Simulation summary

Within r²SCAN, Ca on Hf's site next to S on O's site in monoclinic HfO2 (P21/c) (charge +4, at a 3-fold site of O, C1 symmetry, local vibrational mode: the 3rd highest of 3) (remark: the structure may be metastable in r2SCAN; may lie within the host's longitudinal optical band) is found to have a kinetic energy distribution (KED) fraction for the S atom in the defect of 0.32, a kinetic energy distribution (KED) fraction for the more strongly contributing of 2 O atoms located 1.57 Å from the defect S of 0.27, a fraction of the mode's kinetic energy on an O atom 1.57 Å from the defect's S (smaller fraction of 2 such atoms) of 0.14 and a normalized kinetic energy distribution (KED) weight in the mode for a neighboring O atom 1.55 Å away from the defect's S of 0.08.
The nitrogen–nitrogen complex (N_i–N_i) in aluminum nitride (charge 0, C1 symmetry, local vibrational mode: the 3rd highest of 3) was studied in r²SCAN, where its fractional contribution of one of the defect's two nitrogen atoms to the kinetic energy of the mode equals 0.41, its normalised kinetic energy distribution (KED) weight in the mode for a neighbouring N atom 1.39 Å away from the defect's N equals 0.38, its mode kinetic energy fraction on the second of the defect's two N atoms equals 0.11 and its tilt of the oscillation direction away from the c-axis for one of the two N atoms of the defect complex equals 88 °.
Within r²SCAN, N on P's site next to O on P's site in zinc-blende InP (F-43m) (charge -1, C1 but nearly Cs symmetry, local vibrational mode: the 2nd highest of 5) is found to have a kinetic energy distribution (KED) fraction for the N atom in the defect of 0.94, a normalized kinetic energy distribution (KED) weight in the mode for a neighboring In atom 2.22 Å away from the defect's N of 0.02 and an angle of the mode eigenvector to a ⟨110⟩ axis at the defect's nitrogen atom of 1 °.
Within r²SCAN, the aluminum–vacancy complex (Al_Zn–V_Zn) in zinc(II) oxide (charge -1, C1 symmetry, local vibrational mode: the 7th highest of 7 found about its light atoms, in a phonon gap) (remark: the defect has a further local mode, which wasn't calculated) is found to have a kinetic energy distribution (KED) fraction for the Al atom in the defect of 0.30, a kinetic energy distribution (KED) fraction for the more strongly contributing of 2 O atoms located 1.80 Å from the defect Al of 0.15, a normalized kinetic energy distribution (KED) weight in the mode for a neighboring O atom 1.79 Å away from the defect's Al of 0.12, a fraction of the mode's kinetic energy on an O atom 1.80 Å from the defect's Al (smaller fraction of 2 such atoms) of 0.07, a normalised kinetic energy distribution (KED) weight of the Zn atom contributing more to the mode out of 2 nearby of 0.07 and a squared amplitude of the normalized mass-weighted eigenvector on a nearby Zn atom (smaller value of 2 such atoms) of 0.06.
Within r²SCAN, Mn on Ga's site next to interstitial Be in wurtzite GaN (P63mc) (charge +1, Cs symmetry, local vibrational mode: the 6th highest of 7, in a phonon gap) is found to have a kinetic energy distribution (KED) fraction for the more strongly contributing of 2 N atoms located 1.66 Å from the defect Be of 0.36, a fraction of the mode's kinetic energy on an N atom 1.66 Å from the defect's Be (smaller fraction of 2 such atoms) of 0.34, a kinetic energy distribution (KED) fraction for the Be atom in the defect of 0.11, a kinetic energy fraction of the mode localized on a Ga neighbor at 2.26 Å from the defect Be of 0.05 and a kinetic energy fraction of the mode localized on a Ga neighbor at 2.27 Å from the defect Be of 0.05.
Within r²SCAN, the gallium–oxygen complex (Ga_Ge–O_i) in germanium (at the measured lattice, charge -1, C1 but nearly Cs symmetry, local vibrational mode: the 2nd highest of 2) is found to have a kinetic energy distribution (KED) fraction for the O atom in the defect of 0.60, a kinetic energy fraction of the mode localized on a Ge neighbor at 1.79 Å from the defect O of 0.21, a kinetic energy fraction of the mode localized on a Ge neighbor at 1.77 Å from the defect O of 0.18 and an angle of the mode eigenvector to a ⟨111⟩ axis at the defect's oxygen atom of 18 °.
Within r²SCAN, the carbon–fluorine complex (C_O–F_O) in bixbyite indium sesquioxide (Ia-3, cubic) (charge -1, C1 symmetry, local vibrational mode: the 2nd highest of 3) (remark: may lie within the host's longitudinal optical band) is found to have a kinetic energy distribution (KED) fraction for the C atom in the defect of 0.57, a normalised kinetic energy distribution (KED) weight of the O atom contributing more to the mode out of 2 nearby of 0.20, a squared amplitude of the normalized mass-weighted eigenvector on a nearby O atom (smaller value of 2 such atoms) of 0.07 and an angle of the mode eigenvector to a ⟨100⟩ axis at the defect's carbon atom of 10 °.
Within r²SCAN, the beryllium–vacancy complex (Be_Al–V_As) in aluminum arsenide (charge -1, Cs symmetry, local vibrational mode: the highest of 3) is found to have a kinetic energy distribution (KED) fraction for the Be atom in the defect of 0.92, a normalized kinetic energy distribution (KED) weight in the mode for a neighboring As atom 2.22 Å away from the defect's Be of 0.04 and an angle of the mode eigenvector to a ⟨111⟩ axis at the defect's beryllium atom of 19 °.
The silicon–titanium complex (Si_C–Ti_Si) in 4H-silicon carbide (4H polytype, charge +3, Cs symmetry, local vibrational mode: the 6th highest of 6, mostly of atoms other than the defect's Si, in a phonon gap) was studied in r²SCAN (remark: the ground state's spin is unsure), where its kinetic energy fraction of the mode localized on a C neighbor at 1.93 Å from the defect Si equals 0.27, its kinetic energy fraction of the mode localized on a C neighbor at 1.87 Å from the defect Si equals 0.15, its kinetic energy fraction of the mode localized on a C neighbor at 1.88 Å from the defect Si equals 0.10, its fraction of the mode's kinetic energy on a nearby C atom equals 0.03, its squared amplitude of the mode's normalized mass-weighted eigenvector on one Si atom 2.44 Å from the defect's Si equals 0.02 and its squared amplitude of the mode's normalized mass-weighted eigenvector on one Si atom 2.40 Å from the defect's Si equals 0.02.